* La8As3P3N [R-3m]: r2SCAN+rVV10 volume per atom 28.9 A^3/atom
* BaSbBr [P21/m]: r2SCAN+rVV10 volume per atom 33.8 A^3/atom
* TiLa8 [I4/mmm]: DFT-r2SCAN volume per atom 34.7 A^3/atom
* C26H32Cl4N4O2Pt [P-1]: r2SCAN+rVV10 volume per atom 9.9 A^3/atom
* NaAgHgCl4 [Imma]: r2SCAN+rVV10 volume per atom 23.2 A^3/atom
* ThTl2I4Cl2 [C2/m]: r2SCAN+rVV10 volume per atom 38.1 A^3/atom
* VAu3Te4 [P-43m]: r2SCAN+rVV10 volume per atom 29.4 A^3/atom
* Ca2SrCl6 [P-31m]: r2SCAN+rVV10 volume per atom 28.9 A^3/atom